Computed values

r2SCAN+SOC run on (100) W3MoC4 surface (space group Imm2), 4.3 Å film finished: calculated band-gap energy = 0.00 eV
r²SCAN run on L12 AuCu3 (space group Pm-3m), Ag substituting for Au, 1 in 8 finished: substitution energy = 0.55 eV